When a neutral Mo vacancy in VMo (Fd-3m) (32-atom cell, V-rich) is calculated with OFR2 (remark: doubtful: it includes the strain energy of another functional's geometry), the formation enthalpy is 3.6 eV.
When neutral V_{Ni} (site 2 of 3) in rhombohedral PdNi3Se6 (R3, No. 146) (30-atom cell, chemical potentials of the pure elements) is calculated with SevenNet-0 (machine-learned potential), the formation enthalpy is 1.1 eV.
We ran r2SCAN on neutral He_{i} in rhombohedral RaSnF6 (R-3, No. 148) (24-atom cell, chemical potentials of the pure elements) and found that its formation enthalpy is 0.8 eV.
We ran HSE06 on neutral Al_{Au} in tetragonal Ti3AuAl2 (P4/mmm, No. 123) (24-atom cell, chemical potentials of the pure elements) (remark: doubtful: it includes the strain energy of another functional's geometry) and found that its formation enthalpy is -0.3 eV.
When a neutral La vacancy in LaNbO4 (P2/c) (24-atom cell, from the pure elements) is calculated with r2SCAN (remark: doubtful: it includes the strain energy of another functional's geometry), the formation enthalpy is 14.8 eV.
When a neutral La vacancy (15-fold site) in La3Pd (Cmcm) (24-atom cell, Pd-rich) is calculated with OFR2 (remark: doubtful: it includes the strain energy of another functional's geometry), the formation enthalpy is 1.6 eV.
We ran HSE06 on neutral Ti_{Pt} in tetragonal TiIrPt2 (P4/mmm, No. 123) (32-atom cell, chemical potentials of the pure elements) (remark: doubtful: it includes the strain energy of another functional's geometry) and found that its formation enthalpy is -0.6 eV.
When a neutral Al-on-Ti antisite in Hf2Ti2Al3 (Cmmm) (28-atom cell, from the pure elements) is calculated with mBEEF (remark: doubtful: it includes the strain energy of another functional's geometry), the formation enthalpy is 0.6 eV.
We ran PBEsol on neutral V_{La} in tetragonal La2Cu3MnGe4 (P-4m2, No. 115) (30-atom cell, chemical potentials of the pure elements) and found that its formation enthalpy is 4.5 eV.
When neutral V_{Te} (site 5 of 7) in monoclinic Ge2Sb4STe7 (Cm, No. 8) (42-atom cell, chemical potentials of the pure elements) is calculated with rVV10, the formation enthalpy is 1.5 eV.
When neutral V_{O} (site 2 of 3) in monoclinic Sr2HfSnO6 (P21/c, No. 14) (40-atom cell, chemical potentials of the pure elements) is calculated with PBEsol, the formation enthalpy is 4.8 eV.
We ran PET-OMat-S (machine-learned potential) on neutral Ga_{Sb} (site 6 of 6) in monoclinic Ga2Al2AsSb3 (Cm, No. 8) (48-atom cell, chemical potentials of the pure elements) and found that its formation enthalpy is 1.7 eV.
When neutral B_{i} in cubic MgNi4Zn (F-43m, No. 216) (24-atom cell, chemical potentials of the pure elements) is calculated with LDA (remark: doubtful: it includes the strain energy of another functional's geometry), the formation enthalpy is 0.6 eV.
When neutral Ge_{i} in tetragonal GeSi7 (P-4m2, No. 115) (64-atom supercell, Ge-rich conditions) is calculated with optB88-vdW (remark: doubtful: it includes the strain energy of another functional's geometry), the formation enthalpy is 4.2 eV.
We ran vdW-DF on neutral Mg_{Si} in tetragonal Mg2Si (P4/nmm, No. 129) (24-atom supercell, Mg-rich conditions) (remark: doubtful: it includes the strain energy of another functional's geometry) and found that its formation enthalpy is 1.4 eV.
When neutral V_{Ta} in monoclinic Zr5TaSb2 (C2/c, No. 15) (32-atom cell, chemical potentials of the pure elements) is calculated with r2SCAN, the formation enthalpy is 2.6 eV.
When a neutral Mo vacancy in Ta2MoN3 (P-62m) (36-atom cell, from the pure elements) is calculated with HSE06 (remark: doubtful: it includes the strain energy of another functional's geometry), the formation enthalpy is 0.2 eV.
When neutral V_{Si} (site 1 of 4) in tetragonal CaY3Si8 (P-4m2, No. 115) (24-atom cell, chemical potentials of the pure elements) is calculated with HSE06 (remark: doubtful: it includes the strain energy of another functional's geometry), the formation enthalpy is -0.7 eV.
We ran SevenNet-0 (machine-learned potential) on neutral Pd_{In} (site 3 of 3) in tetragonal PdIn6 (P4/mmm, No. 123) (28-atom supercell, Pd-rich conditions) and found that its formation enthalpy is -0.9 eV.
When a neutral La interstitial in La3FeGa3Ge2 (P31m) (27-atom cell, from the pure elements) is calculated with r2SCAN (remark: doubtful: the cells may be in different spin or electronic states, so their differences needn't come from the stated change), the formation enthalpy is 2.2 eV.
We ran TM on a neutral C vacancy (next to 2 Ta and 4 Ti) in Ti5Ta3C4 (R3m) (24-atom cell, from the pure elements) (remark: doubtful: it includes the strain energy of another functional's geometry) and found that its formation enthalpy is 2.8 eV.
When neutral V_{Zr} in tetragonal HfZrO4 (I41/a, No. 88) (24-atom cell, chemical potentials of the pure elements) is calculated with PBEsol (remark: doubtful), the formation enthalpy is 16.7 eV.
When neutral Zr_{Ti} in trigonal ZrTi3C2 (P-3m1, No. 164) (36-atom cell, chemical potentials of the pure elements) is calculated with PBEsol, the formation enthalpy is 0.2 eV.
When neutral F_{i} in trigonal SnTe (P-3m1, No. 164) (36-atom supercell, Te-rich conditions) is calculated with r2SCAN+SOC (remark: doubtful: it includes the strain energy of another functional's geometry), the formation enthalpy is -3.1 eV.
When a neutral C interstitial in Au3In4Sn2 (I-4m2) (45-atom cell, from the pure elements) is calculated with SCAN+rVV10 (remark: doubtful: it includes the strain energy of another functional's geometry), the formation enthalpy is 3.8 eV.
When neutral V_{Cs} (site 4 of 4) in monoclinic Cs4Sb2O5 (Cm, No. 8) (44-atom cell, chemical potentials of the pure elements) is calculated with WC (remark: doubtful: it includes the strain energy of another functional's geometry), the formation enthalpy is 3.3 eV.
When neutral V_{Br} in rhombohedral KIBr2 (R-3m, No. 166) (28-atom cell, chemical potentials of the pure elements) is calculated with LDA (remark: doubtful: it includes the strain energy of another functional's geometry), the formation enthalpy is 2.1 eV.
We ran HSE06 on neutral H_{i} in orthorhombic Cd6SSe5 (Cmmm, No. 65) (24-atom cell, chemical potentials of the pure elements) (remark: doubtful: it includes the strain energy of another functional's geometry) and found that its formation enthalpy is 0.7 eV.
When neutral V_{O} (site 2 of 2) in tetragonal La2IrRhP2O2 (P-4m2, No. 115) (32-atom cell, chemical potentials of the pure elements) is calculated with SevenNet-0 (machine-learned potential), the formation enthalpy is 4.5 eV.
When neutral Te_{Se} (site 2 of 2) in triclinic Pb7S2Se3Te2 (P-1, No. 2) (28-atom cell, chemical potentials of the pure elements) is calculated with optB88-vdW (remark: doubtful: it includes the strain energy of another functional's geometry), the formation enthalpy is 0.6 eV.
When neutral V_{Ni} (site 1 of 3) in orthorhombic PtNi6AgAl8 (Cmmm, No. 65) (32-atom cell, chemical potentials of the pure elements) is calculated with r2SCAN, the formation enthalpy is 1.1 eV.
When neutral H_{i} in hexagonal ZrTa2NbN4 (P-6m2, No. 187) (32-atom cell, chemical potentials of the pure elements) is calculated with PET-OMAD-S (machine-learned potential), the formation enthalpy is 0.7 eV.